1. indium gallium aluminum antimonide (InGaAlSb3) [P3m1]: PET-OMAD-S+D3(BJ) (machine-learned potential) VRH shear modulus G 23.72 GPa, Young's modulus (Voigt–Reuss–Hill average) 61.71 GPa, elastic tensor component C11 88.38 GPa, elastic tensor component C12 35.47 GPa, elastic tensor component C13 30.32 GPa, elastic tensor component C33 96.24 GPa